formula	space group	case	theory	result
triclinic Hf20Zr4C16Br	P1	ISPIN = 1	r2SCAN	crystal density 11.28 g cm⁻³; energy of cohesion 7.49 eV/atom; electronic DOS g(E_F) 0.44 per eV per atom
monoclinic InNb3O9	P21/c	-	r2SCAN	crystal density 5.29 g cm⁻³; energy above the convex hull of competing phases 89 meV per atom; energy of cohesion 6.26 eV/atom
tetragonal MgBeTe2	I-42d	-	r²SCAN+rVV10	crystal density 4.37 g cm⁻³; energy above the convex hull of competing phases 38 meV per atom; energy of cohesion 3.38 eV/atom
BiZrO4	P-1	-	r2SCAN	crystal density 7.60 g cm⁻³; energy above the convex hull of competing phases 44 meV per atom; energy of cohesion 5.60 eV/atom